Relaxed structures from a DFT study of Ag at the Σ5 (001) twist grain boundary in bcc Mo

They can include metastable forms and reference structures, such as a clean host or a free molecule. Learned potentials proposed many of the starting structures, and made any amorphous part.

A bicrystal and its third vector (AgMo163), relaxed in r2SCAN:
164
Lattice="9.9636 0 -0.004 0 9.9636 0.0053 -1.9947 1.9981 26.2211" pbc="T T T"
Mo 8.53 0.093 0.013
Mo 5.414 1.9 0.015
Mo 3.554 5.071 0.008
Mo 0.424 6.886 0.011
Mo 2.55 2.249 0.389
Mo 6.417 4.722 0.388
Mo 7.532 7.228 0.388
Mo 1.43 9.708 0.396
Mo 3.632 0.35 1.728
Mo 0.353 1.645 1.735
Mo 8.615 5.331 1.727
Mo 5.331 6.624 1.736
Mo 7.371 2.422 1.925
Mo 4.483 3.486 1.94
Mo 1.597 4.548 1.93
Mo 2.384 7.407 1.925
Mo 9.462 8.469 1.945
Mo 6.577 9.528 1.926
Mo 8.489 0.493 3.419
Mo 5.459 1.496 3.41
Mo 2.487 2.453 3.398
Mo 9.465 3.485 3.407
Mo 6.479 4.517 3.397
Mo 3.507 5.475 3.419
Mo 0.477 6.477 3.414
Mo 7.468 7.434 3.399
Mo 4.483 8.468 3.409
Mo 1.497 9.5 3.403
Mo 0.495 1.504 4.944
Mo 8.469 5.47 4.944
Mo 5.478 6.486 4.949
Mo 3.488 0.49 4.957
Mo 7.469 2.489 4.992
Mo 4.485 3.487 4.994
Mo 1.497 4.481 5.002
Mo 2.489 7.471 4.987
Mo 9.469 8.467 5.004
Mo 6.479 9.463 4.996
Mo 5.476 1.491 6.545
Mo 2.492 2.489 6.545
Mo 6.475 4.48 6.539
Mo 4.483 8.467 6.544
Mo 1.491 9.471 6.538
Mo -0.492 3.486 6.552
Mo 3.491 5.474 6.564
Mo 0.497 6.481 6.553
Mo 7.469 7.47 6.55
Mo 8.469 10.458 6.569
Mo 0.495 1.494 8.091
Mo 7.483 2.493 8.111
Mo 4.492 3.481 8.148
Mo 8.468 5.482 8.1
Mo 5.483 6.47 8.087
Mo 2.49 7.474 8.11
Mo 3.48 10.462 8.139
Mo 1.492 4.498 8.157
Mo -0.506 8.46 8.157
Mo 6.479 9.469 8.157
Mo 1.445 9.443 9.636
Mo 5.509 1.508 9.651
Mo 2.504 2.567 9.685
Mo -0.476 3.481 9.694
Mo 6.46 4.492 9.682
Mo 3.484 5.457 9.72
Mo 0.508 6.478 9.692
Mo 7.49 7.523 9.716
Mo 4.524 8.453 9.662
Mo 8.456 10.423 9.735
Mo 0.545 1.502 11.148
Mo 5.486 6.469 11.142
Mo 7.59 2.566 11.184
Mo 8.377 5.421 11.172
Mo 2.606 7.558 11.17
Ag 3.385 10.386 11.243
Mo 4.624 3.307 11.364
Mo 1.333 4.65 11.399
Mo -0.298 8.333 11.394
Mo 6.248 9.616 11.388
Mo 2.443 2.743 12.723
Mo 3.541 5.237 12.705
Mo 7.442 7.737 12.693
Mo 8.478 10.229 12.684
Mo -0.426 3.05 13.106
Mo 6.392 4.945 13.081
Mo 4.691 7.949 13.216
Mo 1.143 10.042 13.334
Mo 6.71 2.084 13.5
Mo -0.753 5.92 13.501
Mo 1.773 7.05 13.481
Mo 4.222 10.926 13.623
Mo 4.81 3.159 14.845
Mo 1.139 4.857 14.84
Mo -0.138 8.128 14.838
Mo 6.103 9.835 14.84
Mo 4.04 6.093 15.033
Mo 6.912 6.901 15.037
Mo 2.973 8.993 15.009
Mo 1.895 1.94 15.066
Mo 7.951 4.014 15.053
Mo -0.991 11.073 15.059
Mo 6.922 2.017 16.523
Mo -0.032 3.033 16.537
Mo 2.973 4.014 16.537
Mo 5.971 4.995 16.537
Mo -0.97 6.003 16.52
Mo 1.947 7.005 16.507
Mo 4.963 8.015 16.537
Mo 7.965 8.986 16.529
Mo 3.996 10.987 16.543
Mo 0.985 9.973 16.558
Mo 1.976 2.013 18.125
Mo 4.957 3.019 18.064
Mo 7.955 4.011 18.119
Mo 0.987 5.012 18.068
Mo 3.969 6.008 18.103
Mo 6.959 6.994 18.109
Mo -0.027 8.001 18.065
Mo 2.971 8.988 18.111
Mo 5.97 9.983 18.07
Mo -1.013 10.989 18.114
Mo 6.955 2.019 19.664
Mo -0.016 3.016 19.675
Mo 2.974 4.007 19.671
Mo 5.967 5.004 19.678
Mo -1.009 6.004 19.673
Mo 1.977 7.002 19.66
Mo 4.967 7.997 19.676
Mo 7.956 8.988 19.667
Mo 0.985 9.984 19.688
Mo 3.969 10.983 19.679
Mo 4.964 3.015 21.217
Mo 0.978 5.01 21.228
Mo 3.967 5.999 21.229
Mo -0.017 7.995 21.22
Mo 5.961 9.992 21.231
Mo -1.014 10.98 21.237
Mo 1.968 2.017 21.274
Mo 7.964 4.006 21.273
Mo 6.949 6.999 21.27
Mo 2.983 8.988 21.276
Mo 6.955 2.036 22.802
Mo -0.017 3.012 22.809
Mo 2.975 3.987 22.808
Mo 5.998 5.01 22.82
Mo -1.051 5.996 22.825
Mo 1.974 7.017 22.804
Mo 4.964 7.996 22.81
Mo 7.956 8.969 22.807
Mo 1.017 9.989 22.827
Mo 3.93 10.978 22.824
Mo 4.965 3.011 24.269
Mo 1.049 5.112 24.3
Mo 3.901 5.896 24.292
Mo -0.018 7.991 24.275
Mo 6.031 10.092 24.304
Mo -1.081 10.878 24.298
Mo 1.822 2.17 24.494
Mo -1.856 3.853 24.493
Mo 6.808 7.15 24.492
Mo 3.123 8.838 24.492
Mo 6.208 4.947 25.823
Mo -1.259 6.056 25.832
Mo 1.223 9.928 25.833
Mo 3.72 11.039 25.831
